Calculated properties

Q: What does HSE06-D3(BJ)//r²SCAN+rVV10 give for GeCl4 adsorbed on bare Si(100), with buckled dimers (p(2×2)) (1.18 nm² cell) (remark: not checked against measurements; a lower, reacted state exists)?
A: The molecular adsorption energy (negative if bound) is -0.65 eV.

Task: estimate the ωB97M-V//r²SCAN+rVV10 result for tris(dimethylamino)(methyl)silane adsorbed on amorphous Al2O3 with 7.2 OH per nm² (1.11 nm² cell) (remark: not checked against measurements; one patch of a glass that a learned potential made; the slab has a lower form).
Answer: molecular adsorption energy (negative if bound) -1.31 eV

Task: estimate the r²SCAN+rVV10 result for HfCl4 adsorbed on a full inhibitor layer of diethyl sulfide (bound by Et2S → C2H5S* + C2H5*; 2.7 per nm²), less one molecule per cell, on bare W(110) (1.48 nm² cell) (remark: not checked against measurements).
Answer: molecular adsorption energy (negative if bound) -2.40 eV

Q: What does r²SCAN+rVV10 give for tricarbonyl(trimethylenemethane)ruthenium adsorbed on a full inhibitor layer of butanoic acid (bound by nPrCOOH + OH* → C4H7O2* + H2O; 0.7 per nm²) on methyl-terminated amorphous SiO2 with residual OH (2.8 Si-CH3 and 1.4 OH per nm²), a model of SiOCH (1.45 nm² cell) (remark: not checked against measurements; one patch of a glass that a learned potential made; the slab may have a lower form)?
A: The molecular adsorption energy (negative if bound) is -0.57 eV.

Q: What does rev-vdW-DF2//r²SCAN+rVV10 give for (diethylamino)trimethylsilane adsorbed on bare Ru(0001) slab (1.01 nm² cell) (remark: this method missed its lab check on desorption)?
A: The molecular adsorption energy (negative if bound) is -0.97 eV.

Task: estimate the r²SCAN+rVV10 result for tricarbonyl(trimethylenemethane)ruthenium adsorbed on a full inhibitor layer of hexanethiol (bound by HexSH → C6H13S* + ½ H2; 5.6 per nm²) on bare TiN(100) slab (1.78 nm² cell) (remark: not checked against measurements; its electronic state is in doubt).
Answer: molecular adsorption energy (negative if bound) -0.30 eV

Q: What does rev-vdW-DF2//r²SCAN+rVV10 give for bis(ethylcyclopentadienyl)ruthenium adsorbed on a full inhibitor layer of acetic acid (bound by AcOH → C2H3O* + O* + ½ H2; 3.9 per nm²) on bare Mo(110) slab (1.54 nm² cell) (remark: not checked against measurements)?
A: The molecular adsorption energy (negative if bound) is -0.88 eV.

Task: estimate the HSE06-D3(BJ)//r²SCAN+rVV10 result for bis(ethylcyclopentadienyl)ruthenium adsorbed on a full inhibitor layer of dichlorodimethylsilane (bound by SiMe2Cl2 + H* → SiC2H6Cl* + HCl; 2.6 per nm²) on NH2/NH-terminated amorphous Si3N4 (4.3 NH2/nm², 4.3 NH/nm²) (1.16 nm² cell) (remark: not checked against measurements; one patch of a glass that a learned potential made; the slab has a lower form).
Answer: molecular adsorption energy (negative if bound) -0.89 eV

Q: What does r²SCAN+rVV10 give for tetrakis(dimethylamido)hafnium adsorbed on a full inhibitor layer of butyl(dimethylamino)dimethylsilane (bound by SiMe2(nBu)(NMe2) → SiC8H20N* + ½ H2; 1.3 per nm²), less one molecule per cell, on bare Cu(111) slab (1.48 nm² cell) (remark: not checked against measurements)?
A: The molecular adsorption energy (negative if bound) is -1.49 eV.

Q: What does ωB97M-V//r²SCAN+rVV10 give for (benzene)(1,3-cyclohexadiene)ruthenium adsorbed on amorphous HfO2 with 6.7 OH per nm² (1.19 nm² cell) (remark: not checked against measurements; one patch of a glass that a learned potential made)?
A: The molecular adsorption energy (negative if bound) is -1.39 eV.

Task: estimate the ωB97M-V//r²SCAN+rVV10 result for tetrakis(dimethylamido)zirconium adsorbed on a full inhibitor layer of (dimethylamino)trimethylsilane (bound by SiMe3(NMe2) + H* → SiC3H9* + C2H7N; 3.0 per nm²) on hydroxylated monoclinic ZrO2(-111), with 4.5 bridging OH per nm² (1.33 nm² cell) (remark: not checked against measurements).
Answer: molecular adsorption energy (negative if bound) -0.80 eV

Task: estimate the rev-vdW-DF2//r²SCAN+rVV10 result for butanethiol adsorbed on 4H-SiC(0001):H (one Si–H bond per topmost Si) (0.98 nm² cell) (remark: not checked against measurements; on the hexagonally stacked one of this polytype's two terraces).
Answer: molecular adsorption energy (negative if bound) -0.37 eV

Q: What does rev-vdW-DF2//r²SCAN+rVV10 give for trimethoxy(propyl)silane adsorbed on amorphous TiO2 surface with an OH density of 4.1 nm⁻² (1.46 nm² cell) (remark: not checked against measurements; one patch of a glass that a learned potential made)?
A: The molecular adsorption energy (negative if bound) is -1.17 eV.